{"compound": "Sc4Pt2CuZn", "system": "(11-20) surface slab, t_film ≈ 9 Å, surface ∥ parent {110}_cubic, outermost Cu → Ni", "method": "WC", "vacuum work function [eV]": 3.01}
{"compound": "Hf2Ni2Ga", "system": "(101) film, about 12 Å thick (on the ordered crystal's own axes)", "method": "r2SCAN meta-GGA", "vacuum work function [eV]": 3.59}